DFT results

Crystal & Symmetry & System & Method & Average nearest-neighbour interatomic distance [Å] & Height difference between the highest and lowest nuclei in the film [Å] & Smallest interatomic separation [Å] \\
\hline
ZrFeSb & P63mc & (11-20) surface, 4.3 Å film & PBEsol & 2.633 & 2.979 & 2.593 \\
AsPdRh & P$\bar{6}$2m, no. 189 & (10$\bar{1}$0) facet, 16.7 Å film & r²SCAN & 2.449 & 15.24 & 2.370 \\